DFT results

Within LAK on r²SCAN geometries, an In atom (neighbours O at 2.09, 2.10, 2.15, 2.18 and 2.27 Å; nearest metal Ga at 3.15 Å; 2.42 Å from the defect) at an O vacancy (charge +1; the missing O was bonded to 2 In and 2 Zn; nearest metals Zn at 1.8 Å, In at 2.0 Å, Zn at 2.1 Å, In at 2.4 Å and Ga at 3.4 Å) in a-InGaZnO$_{4}$ model prepared by cooling at 270 K/ps (remark: a learned potential made the glass; it may ionize in a larger cell; this form is never the stable one in HSE06) is found to have an atomic s spin population ρ$_{s}$ in the PAW sphere of 0.006 electrons, a p-projected spin density integrated over the atomic PAW sphere of 0.000 electrons and a d-orbital spin population in the atom's PAW sphere of 0.002 electrons.
A Zn atom (neighbours O at 1.86, 1.89 and 1.91 Å; nearest metal Zn at 2.89 Å; 1.98 Å from the defect) at an O vacancy (charge +1; the missing O was bonded to 2 Ga and 2 Zn; nearest metals Ga at 1.8 Å, Zn at 2.0 Å, Zn at 2.2 Å, Ga at 2.3 Å and Ga at 3.2 Å) in amorphous GaZnO_x (Ga/Zn = 5/1) was studied in r2SCAN (remark: a learned potential made the glass; this form is never the stable one in HSE06), where its atomic s spin population ρ$_{s}$ in the PAW sphere equals 0.004 electrons, its p-projected spin density integrated over the atomic PAW sphere equals 0.017 electrons and its d-orbital spin population in the atom's PAW sphere equals 0.016 electrons.
A Ga atom (neighbours O at 1.90, 1.93, 1.94, 1.98 and 2.01 Å; nearest metal Ga at 2.81 Å; 5.56 Å from the defect) at interstitial H (charge 0; as a hydroxyl; nearest metals Ga at 2.4 Å, Ga at 2.6 Å, Ga at 2.6 Å, Ga at 3.2 Å and Ga at 3.2 Å) in a-Ga$_{2}$O$_{3}$ was studied in LAK on r²SCAN geometries (remark: a learned potential made the glass; this form is never the stable one in HSE06), where its atomic s spin population ρ$_{s}$ in the PAW sphere equals 0.004 electrons, its p-projected spin density integrated over the atomic PAW sphere equals 0.002 electrons and its d-orbital spin population in the atom's PAW sphere equals 0.001 electrons.
Within LAK on r²SCAN geometries, an H atom (neighbours Ga at 1.64 Å (which has 3 O), Zn at 1.96 Å (3 O); nearest O at 2.82 and 2.84 Å) at an O vacancy holding one H (charge 0; as H on metal; the missing O was bonded to 2 Ga and 1 Zn; nearest metals Ga at 1.8 Å, Zn at 2.0 Å, Ga at 2.9 Å, Zn at 3.0 Å and Zn at 3.1 Å) in amorphous GaZnO_x (Ga/Zn = 1/1) (remark: a learned potential made the glass; this form is never the stable one in HSE06) is found to have an atomic s spin population ρ$_{s}$ in the PAW sphere of 0.005 electrons.
Within r2SCAN, an In atom (neighbours O at 1.98, 2.04, 2.09 and 2.10 Å; nearest metal In at 3.06 Å; 2.56 Å from the defect) at an O vacancy (charge +1; the missing O was bonded to 4 In; nearest metals In at 2.1 Å, In at 2.2 Å, In at 2.6 Å, In at 2.6 Å and In at 3.7 Å) in amorphous multicomponent oxide with In, Ga and Zn cations in a mole ratio of 3:1:1 (remark: a learned potential made the glass; the structure isn't a minimum in HSE06; it may ionize in a larger cell; this form is never the stable one in HSE06) is found to have an atomic s spin population ρ$_{s}$ in the PAW sphere of 0.004 electrons, a p-projected spin density integrated over the atomic PAW sphere of -0.001 electrons and a d-orbital spin population in the atom's PAW sphere of 0.000 electrons.
Within r2SCAN, an O atom (neighbours Ga at 1.85 Å (which has 3 O), Zn at 2.01 Å (4 O), In at 2.05 Å (4 O); 2.82 Å from the defect) at an O vacancy holding one H (charge 0; as H on metal; the missing O was bonded to 2 Ga and 1 Zn; nearest metals Ga at 1.7 Å, Zn at 2.0 Å, Ga at 2.8 Å, Ga at 3.3 Å and Ga at 3.3 Å) in amorphous multicomponent oxide with In, Ga and Zn cations in a mole ratio of 1:3:2 (remark: a learned potential made the glass; it may ionize in a larger cell; this form is never the stable one in HSE06) is found to have an atomic s spin population ρ$_{s}$ in the PAW sphere of 0.008 electrons and a p-projected spin density integrated over the atomic PAW sphere of 0.105 electrons.
Within r2SCAN, a Zn atom (neighbours O at 1.91, 1.93, 1.94 and 2.03 Å; H at 1.76 Å; nearest metal Zn at 2.98 Å; 1.76 Å from the defect) at interstitial H (charge 0; as H on metal; nearest metals Zn at 1.8 Å, Zn at 1.8 Å, Zn at 2.1 Å, Zn at 2.4 Å and Ga at 3.0 Å) in amorphous In-Ga-Zn oxide (In:Ga:Zn = 1:3:6) (remark: a learned potential made the glass; the structure isn't a minimum in HSE06; this form is never the stable one in HSE06) is found to have an atomic s spin population ρ$_{s}$ in the PAW sphere of -0.010 electrons, a p-projected spin density integrated over the atomic PAW sphere of -0.010 electrons and a d-orbital spin population in the atom's PAW sphere of 0.096 electrons.
Within LAK on r²SCAN geometries, an O atom (neighbours Ga at 1.83 Å (which has 4 O), Ga at 1.83 Å (4 O), Zn at 2.07 Å (4 O); 2.55 Å from the defect) at an O vacancy (charge +1; the missing O was bonded to 2 Ga and 2 Zn; nearest metals Ga at 2.2 Å, Ga at 2.3 Å, Zn at 2.4 Å, Zn at 2.6 Å and Ga at 3.5 Å) in amorphous GaZnO_x (Ga/Zn = 2/1) (remark: a learned potential made the glass; this form is never the stable one in HSE06) is found to have an atomic s spin population ρ$_{s}$ in the PAW sphere of 0.004 electrons and a p-projected spin density integrated over the atomic PAW sphere of 0.040 electrons.
Within LAK on r²SCAN geometries, an In atom (neighbours O at 2.03, 2.06, 2.13 and 2.14 Å; nearest metal Zn at 3.12 Å; 2.73 Å from the defect) at an O vacancy (charge +1; the missing O was bonded to 3 In and 1 Zn; nearest metals Zn at 1.9 Å, In at 2.1 Å, In at 2.4 Å, In at 2.7 Å and Zn at 3.6 Å) in amorphous In-Ga-Zn oxide (In:Ga:Zn = 1:1:2) (remark: a learned potential made the glass; it may ionize in a larger cell; this form is never the stable one in HSE06) is found to have an atomic s spin population ρ$_{s}$ in the PAW sphere of 0.004 electrons, a p-projected spin density integrated over the atomic PAW sphere of -0.002 electrons and a d-orbital spin population in the atom's PAW sphere of 0.001 electrons.
A Zn atom (neighbours O at 1.91, 1.93, 2.05 and 2.08 Å; nearest metal Zn at 2.92 Å; 4.96 Å from the defect) at an O vacancy holding one H (charge 0; as H on metal; the missing O was bonded to 2 Ga and 2 Zn; nearest metals Ga at 1.8 Å, Zn at 2.6 Å, Zn at 2.8 Å, Zn at 3.3 Å and Ga at 3.4 Å) in amorphous GaZnO_x (Ga/Zn = 1/2) was studied in HSE06 on r²SCAN geometries (remark: a learned potential made the glass; this form is never the stable one in HSE06), where its atomic s spin population ρ$_{s}$ in the PAW sphere equals -0.002 electrons, its p-projected spin density integrated over the atomic PAW sphere equals -0.002 electrons and its d-orbital spin population in the atom's PAW sphere equals 0.002 electrons.